Computed values

r²SCAN on r²SCAN+rVV10 geometries run on a free-standing (101) film of 6 cation layers cut from tetragonal (P42/nmc) HfO2, indexed on a 3.6 × 3.6 × 5.2 Å cell, bare, doped with 2 Nd for Hf and 1 O vacancy per 45 Å² cell, dopants in the outermost cation layer (remark: the same calculation in r2SCAN+rVV10 missed its lab check; the doped film is only metastable; includes the doped film's leaving its phase with the dopants in the middle) finished: segregation energy from the film's middle (negative if favorable) = -0.367 eV per Nd